Y2Si2O7 in Fd-3m, No. 227 by PBEsol → effective mass of electrons 1.20 m_0
ZrTeClI in R3m, No. 160 by HSE06+D3(BJ) → effective mass of electrons 0.77 m_0
Sc2NaAsO6 in R3, No. 146 by HLE17 → effective mass of electrons 1.39 m_0
MoCs3O3H3 in R3, No. 146 by r2SCAN → effective mass of electrons 1.17 m_0
tetragonal perovskite TiBaO3 by PBEsol → effective mass of electrons 0.59 m_0 [expt.: electron mass = 6.5 m_e (n-type)]
C6H6INO in P2_1, No. 4, under 0.5 GPa by rVV10 (remark: doubtful) → effective mass of electrons 3.95 m_0
GaLiS2 in Amm2, No. 38 by SOGGA → effective mass of electrons 0.23 m_0
AgBaPSe4 in I-4, No. 82, using the BaAgPS4 cell parameters by r2SCAN (remark: doubtful: it relaxed to a cell whose proportions differ from the given one's by over 8%) → effective mass of electrons 1.76 m_0
CCl3F3Si in C2/m, No. 12, +1.6% axial strain in the [100] direction by r2SCAN+D3(BJ)-ATM (remark: doubtful) → effective mass of electrons 2.15 m_0
Pb2SnTi3O9 in P4/mmm, at 4 GPa by PBEsol (remark: doubtful) → effective mass of electrons 0.61 m_0
HfO2 in Pmn2_1, No. 31 by MVS (remark: doubtful) → effective mass of electrons 1.12 m_0
36H-SiC in P3m1, No. 156, under +2.25% shear between [0001] and [11-20] by PBEsol → effective mass of electrons 0.51 m_0 [expt.: unstrained SiC (alpha, wurtzite, P63mc): electron mass = 0.6 m_e (300 K)]
ordered In0.6Al0.4P in R3m, No. 160 by PBEsol (remark: doubtful) → effective mass of electrons 0.37 m_0
Al2Rb2As2O in C2/m, No. 12 by PBEsol+D3(BJ) → effective mass of electrons 0.32 m_0
CsCl-type SrSe by HSE06 → effective mass of electrons 0.39 m_0
CSe2 in Pa-3, No. 205 by HSE06 → effective mass of electrons 1.63 m_0
Cu2TlRbH4 in F-43m, No. 216 by r2SCAN → effective mass of electrons 0.38 m_0
Cu3K2Br5 in C2/m, No. 12 by PBEsol → effective mass of electrons 0.29 m_0
Ag3AsS4 in Pmn2_1, No. 31, (100)-plane biaxial strain: +2% by HSE06 → effective mass of electrons 0.21 m_0
C14H14Cl2N2OZn in P-1, No. 2, under 2 GPa by r2SCAN+D3(BJ) (remark: doubtful) → effective mass of electrons 7.12 m_0
polar orthorhombic ZrO2, ε_biax = +3% in the (010) plane, all other strains zero by r2SCAN (remark: doubtful) → effective mass of electrons 1.54 m_0
ordered Zr0.5Ti0.5O2 in I4_1md, No. 109, under 6 GPa by PBEsol → effective mass of electrons 1.08 m_0
C3H6N8 in P-1, No. 2, (001)-plane biaxial strain: +1% by rVV10 (remark: doubtful) → effective mass of electrons 4.39 m_0
C6Al2Cl10N2S4 in P-1, at 1.5 GPa by r2SCAN+D3(BJ) (remark: doubtful) → effective mass of electrons 1.86 m_0